formula & space group & case & method & remark & result \\
\hline
gas-phase reaction Co(acac)2 + O → Co(CH$_3$C(O)CHC(CH$_2$)O)(acac) + OH & - & acac: acetylacetonate & ωB97M-V//ωB97X-D3(BJ) & this method missed its lab check on activation energies & ΔH‡ for the quartet channel at T = 298 K referenced to the isolated reactants 9.5 kJ mol⁻¹ \\
gas-phase oxidative addition NbCp(CO)3 + SiH2Cl2 → NbH(SiHCl2)Cp(CO)3 & - & - & r²SCAN-D4//ωB97X-D3(BJ) & the same calculation in ωB97M-V missed its lab check on transition metals' reaction enthalpies & Δ$_{r}$H(298 K) -118.1 kJ mol⁻¹ \\
NF$_{3}$ on an initially clean (110) surface of GaAs & - & coverage 0.74 per nm², reacted: split into NF (on As and Ga) and 2 × F (on Ga), 2 F-N bonds opened & r²SCAN+rVV10 & this method missed its lab check; other products may be lower & E$_{ads}$ for reactive adsorption from the gas phase (negative if exothermic) -3.96 eV \\
reaction Ru(cymene)(tmm)* → Ru(cyclo[C(CH(CH3)2)CHCHC(CH2)CHCH])(tmm)* + H* on Ru(0001) precovered with 10.1 H per nm² & - & 1.59 nm² cell, cymene: p-cymene, tmm: trimethylenemethane & rev-vdW-DF2 & this method missed its lab check on clean surfaces' barriers; the search may have missed a lower arrangement of the layer & activation energy from the adsorbed reactant 0.30 eV \\
bare (111)-oriented iridium surface & - & Cl atom (bonded to 3 Ir of the surface) of the adsorbed product of the step MoCl4* → MoCl3* + Cl* (earlier: MoCl5 dissociates at its bond to Cl), coverage 0.98 per nm² & r²SCAN ΔSCF on r²SCAN+rVV10 geometries & not checked against measurements; the product may have lower forms & Cl 2p3/2 binding energy shift relative to Cl bonded to H in gas-phase HCl (work function of the adsorbate-free surface added) -3.19 eV; Cl 2p3/2 BE shift, initial-state part (adsorbate-free surface WF added, reference: Cl bonded to H in gas-phase HCl) 1.63 eV; electronic relaxation part of the work-function-corrected chlorine 2p3/2 XPS shift vs. Cl attached to H in HCl vapour (Φ of the adsorbate-free surface added) -4.82 eV \\
amorphous indium-zinc oxide (1:5 In:Zn) & - & O vacancy holding one H (charge 0; as H on metal; the missing O was bonded to 3 In; nearest metals In at 2.1 Å, In at 2.2 Å, In at 2.8 Å, In at 3.5 Å and Zn at 3.6 Å) & HSE06 on r²SCAN geometries & not checked against measurements; a learned potential made the glass; it may ionize in a larger cell; this form is never the stable one in HSE06 & overall ESR hyperfine broadening from In, Ga and H nuclei (standard deviation σ) 692.2 mT; square root of the second central moment of the full EPR spectrum due to In, Ga and H hyperfine interactions without the nucleus contributing most 5.0 mT; fractional spin participation ratio in a supercell of approximately 150 atoms 0.025 \\
HfO$_{2}$ (hafnium(IV) oxide) & Pca2$_{1}$ & (La$_{\mathrm{Hf}}$–La$_{\mathrm{Hf}}$) defect complex, charge -1, spin 1/2, about C1 symmetry & r²SCAN on HSE06 geometries & this charge is never the stable one; the defect's images may have set the spin's place; the electron may be partly the host's own & total net spin on hafnium atoms -0.04 electrons; total net spin on lanthanum atoms 0.01 electrons; total net spin on oxygen atoms 1.03 electrons \\
IrO$_{2}$ (iridium(IV) oxide) & P4$_{2}$/mnm & Bi$_{\mathrm{O}}$, rich limits set by the pure elements or spontaneous vacancies, ignoring other compounds & optB86b-vdW on r²SCAN geometries & not checked against measurements & defect formation energy of dissolved Bi, Ir-rich chemical potentials, bulk Bi reference 7.25 eV; defect formation energy of dissolved Bi, O-rich chemical potentials, bulk Bi reference 8.66 eV \\
hafnon (hafnium(IV) silicate) & - & Sc$_{\mathrm{Hf}}$, charge +1, spin 1, about C1 symmetry, nucleus: Si with 4 O at 1.60 to 1.67 Å, 3.28 Å from the atom with the most spin & DD-PBE0 on HSE06 geometries & a lower, rearranged state exists & Voronoi spin population of the atom -0.010 electrons \\
amorphous In-Ga-Zn-O (In:Ga:Zn = 1:3:2) & - & O atom (bonded to 2 Ga and 1 Zn; 2.94 Å from the defect) at an O vacancy with one H 3.9 Å away (charge -1; as H on metal; the missing O was bonded to 2 Ga and 1 Zn; the metals nearest to the vacant site are Zn at 1.2 Å, Ga at 1.8 Å, Ga at 2.2 Å, Zn at 3.1 Å and Zn at 3.6 Å) & HSE06 on r²SCAN geometries & such values missed their lab check; a learned potential made the glass; metals trap two of the electrons, and in HSE06 such forms are almost never as stable as charge +1; includes a lasting rearrangement of the glass & ¹⁷O quadrupole coupling constant (C_Q) 4.46 MHz \\
bare (111)-oriented palladium surface & - & ordered monolayer of the phosphonic acid C18H39O3P (R-PO(OH)2 → RPO3H* + ½ H2, R = octadecyl), 4.36 molecules per nm², 2 per cell & rev-vdW-DF2 & r2SCAN+rVV10's magnetism here may be an artefact; without spin, though the layer may be magnetic & tail gauche bond count 0 per cell; average number of bonds between adsorbate and surface, N$_{b}$ 2 per molecule; average O–Pd bond length (molecule–surface) 2.16 Å \\
O vacancy plus added SH near the interface between amorphous Al$_{2}$O$_{3}$ and the amorphous InGaZnO$_{4}$ beneath it & - & 0.2 Å into the amorphous InGaZnO4 from interface 1 & r2SCAN & one site in one model; the glass itself may hold the carrier; the passivant doesn't stay bonded at the defect; an unsure charge correction; the same calculation in HSE06 missed its lab check & E(+5/+3) − E$_{V}$, with E$_{V}$ of amorphous InGaZnO$_{4}$ 0.85 eV \\
fluorinated bixbyite-type In$_{2}$O$_{3}$(111) with 3.4 F atoms/nm² in bridge sites & - & surface In atom (bonded to 5 O, and to 2 O of the adsorbate; 1.5 Å below the adsorbate-free surface's top heavy atom) beside reacted hexafluoroacetylacetone (enol) (split into C5HF6O2 (on In) and H (on O)), coverage 0.56 per nm² & HSE06 ΔSCF on r²SCAN+rVV10 geometries & its lab check passed, but had no case like this; its calibration, in a metal, may not carry over; other products may be lower & In 3d5/2 BE (vs. E$_{vac}$ of the adsorbate-free surface, one-point calibration to experiment) 450.62 eV \\
fluorinated monoclinic HfO2(-111), with 18.3 F per nm² & - & reaction Hf(dmae)* + 3 F* → Hf vacancy + HfF3(dmae)(g) (dmae = 2-dimethylaminoethoxide) at a top Hf atom (originally bonded to 6 F; already out on the surface, 6.3 Å from its lattice site), in a rebuilt form of the surface, 1.31 nm² cell & HSE06-D3(BJ)//r²SCAN+rVV10 & not checked against measurements; the surface has many rebuilt forms, and lower ones may exist; the surface is metastable, as it has a lower form & E$_{des}$ of the etch product 2.88 eV \\
BN (boron nitride) & F$\bar{4}$3m & (Mg$_{\mathrm{B}}$–C$_{\mathrm{B}}$) defect complex, charge -2, C1 symmetry, atom: the defect's C, with 3 N and 1 B as neighbours & r2SCAN & - & Einstein wavenumber ν̃_E in the stiffest direction with the remaining atoms held fixed 1121 cm⁻¹; single-atom vibrational frequency along the axis of intermediate stiffness with all other atoms frozen 950 cm⁻¹; ν̃_E (softest axis, all other atoms fixed) 806 cm⁻¹ \\
Sn(NMe2)4 adsorbed on α-cristobalite SiO2(101) with 4.9 F per nm² & - & coverage 0.61 per nm², intact & ωB97M-V//r²SCAN+rVV10 & not checked against measurements & E$_{slab}$+ads − E$_{slab}$ − E$_{ads}$,free -0.91 eV \\